Simulation summary

| crystal | symmetry | system | theory | remark | total net spin on chlorine atoms [electrons] | total net spin on magnesium atoms [electrons] | total net spin on oxygen atoms [electrons] | total net spin on zirconium atoms [electrons] |
|---|---|---|---|---|---|---|---|---|
| monoclinic ZrO2 | P21/c | Cl on O's site next to Mg on Zr's site, charge 0, spin 1/2, on the O site with 3 Zr at a mean 2.09 Å, about C1 symmetry | r2SCAN on HSE06 geometries | this charge is never the stable one | 0.11 | 0.00 | 0.91 | -0.02 |